We ran r2SCAN on orthorhombic CaAg$_2$Sn$_3$ in Immm and found that its L* value is 86, its CIE 1976 a* coordinate is 1, its b* coordinate in CIELAB colour space is 6 and its C*$_{ab}$ is 6.

We ran r2SCAN on hexagonal CeNi$_3$ in P6$_3$/mmc and found that its total magnetic moment per atom is 0.02 Bohr magnetons per atom.

We ran r2SCAN on rhombohedral Y$_6$RuO$_{12}$ in R$\bar{3}$ and found that its J$_s$ is 0.091 T.

We ran r2SCAN+U on rhombohedral Rb$_2$Ni$_3$RhF$_{12}$ in R$\bar{3}$m and found that its volume per atom is 14.9 Å³ per atom.

When hexagonal Mg$_4$Pt$_2$InGa in P$\bar{6}$m2 is calculated with r2SCAN, the ΔH$_f$ is -0.64 eV per atom.

We ran r2SCAN on monoclinic La$_2$UPuN$_6$ in P2$_1$/c and found that its average Bader charge of La is 1.98 e, its average Bader charge of U is 2.49 e, its average Bader charge of Pu is 2.20 e and its average Bader charge of N is -1.44 e.

When ZrIrPdIn in F-43m is calculated with r2SCAN, the DOS at E$_F$ with SOC is 0.57 per eV per atom.

We ran r2SCAN+SOC on tetragonal Tl$_3$ZnCl$_5$ in I4/mcm and found that its energy separation of the spin-split valence bands is 0.00 meV, its spin-splitting parameter α of the valence band is 0.00 eV Å, its conduction-band spin splitting is 0.00 meV and its conduction-band spin-splitting coefficient α is 0.00 eV Å.

We ran HSE06 on LiCuF3 in Cc and found that its theoretical E$_{gap}$ is 4.69 eV.

When ScZrZn6 in P-6m2 is calculated with r2SCAN, the ΔH$_f$ is -0.33 eV per atom.

When MnFeCo2Ga4 in C2/m is calculated with r2SCAN, the Mn 3d PDOS per atom integrated over occupied states is 5.7, the barycentre of the filled part of the Mn 3d band referenced to the Fermi energy is -2.84 eV, the Fe 3d PDOS per atom integrated over occupied states is 6.7, the barycentre of the filled part of the Fe 3d band referenced to the Fermi energy is -2.97 eV, the Co 3d PDOS per atom integrated over occupied states is 7.9 and the barycentre of the filled part of the Co 3d band referenced to the Fermi energy is -2.28 eV.

When Y3In2Al in Cmmm is calculated with r2SCAN, the L* value is 82, the CIE 1976 a* coordinate is 1, the b* coordinate in CIELAB colour space is -2 and the C*$_{ab}$ is 2.

We ran r2SCAN+rVV10 on tetragonal Y$_2$Au$_2$Bi in P4/mbm and found that its unscreened plasma frequency is 4.09 eV, its Fermi-surface rms average of v$_F$ is 5.80 ×10⁵ m/s, its ρλ is 18.1 ×10⁻¹⁶ Ω m², its plasma frequency along the direction where it is lowest is 3.15 eV, its highest plasma frequency ω$_p$ in any direction is 5.51 eV and its ρ × λ (best axis) is 9.69 ×10⁻¹⁶ Ω m².

We ran r2SCAN+rVV10 on orthorhombic K$_2$AgSb in Cmcm and found that its average Bader charge of K is 0.74 e, its average Bader charge of Ag is -0.35 e and its average Bader charge of Sb is -1.14 e.

When monoclinic C$_2$H$_7$NO$_2$S in P2$_1$/c is calculated with HSE06, the theoretical direct band gap is 7.41 eV and the bandgap calculated with spin–orbit coupling (SOC) is 7.32 eV.

When orthorhombic La$_5$IrIn$_2$ in Pbam is calculated with r2SCAN, the unscreened plasma frequency is 2.00 eV, the Fermi-surface rms average of v$_F$ is 2.31 ×10⁵ m/s, the ρλ is 30.1 ×10⁻¹⁶ Ω m², the plasma frequency along the direction where it is lowest is 1.97 eV, the highest plasma frequency ω$_p$ in any direction is 2.06 eV and the ρ × λ (best axis) is 27.5 ×10⁻¹⁶ Ω m².

When CeIrH3 in Cmcm is calculated with r2SCAN, the unscreened Drude ħω_p is 3.61 eV, the smallest principal Drude plasma energy ħω_p is 0.84 eV, the position of the lowest plasmon resonance is 15.10 eV, the solar absorptance α$_s$ (opaque) is 54 %, the VLT (10 nm film) is 41 % and the spectral width of the hyperbolic regime is 1.73 eV.

When tetragonal LaRhGeF in P4/nmm is calculated with r2SCAN, the real part of the dielectric function at 633 nm is 2.9 and the imaginary permittivity ε″ at 633 nm is 17.

When triclinic C$_{13}$H$_{19}$NO$_3$ in P$\bar{1}$ is calculated with r2SCAN+rVV10 shifted to the HSE06 gap, the threshold energy for direct absorption of 1 per micrometer is 4.20 eV, the theoretical absorption threshold measured from the band-gap energy is 0.06 eV, the threshold energy for direct absorption of 10 per micrometer is 4.22 eV, the direct-transition absorption coefficient α(589 nm) is 0.00 per μm and the η$_{max}$ of an ideal 0.5 μm thick solar cell (direct transitions only) is 0.0 %.

When tetragonal BaNiRhAs$_2$ in I$\bar{4}$m2 is calculated with r2SCAN, the average Bader charge of Ba is 1.32 e, the average Bader charge of Ni is 0.10 e, the average Bader charge of Rh is -0.33 e and the average Bader charge of As is -0.54 e.

We ran r2SCAN on trigonal Sc$_7$Zr$_2$ in P$\bar{3}$1m and found that its ε″ (interband, 3 eV) is 10 and its ε″ (interband, 5 eV) is 4.0.

When C16H13BF2O3 in P-1 is calculated with r2SCAN+rVV10, the energy above the convex hull is 177 meV/atom, the cohesive energy (E$_{coh}$) is 5.30 eV per atom and the density is 1.56 g/cm3.

When rhodplumsite (Rh$_3$Pb$_2$S$_2$) is calculated with r2SCAN, the average Bader charge of Rh is -0.06 e, the average Bader charge of Pb is 0.71 e and the average Bader charge of S is -0.62 e.

We ran r2SCAN on rhombohedral TiCo$_3$ in R$\bar{3}$m and found that its average QTAIM atomic volume of Ti is 9.0 Å^3 and its average QTAIM atomic volume of Co is 12.5 Å^3.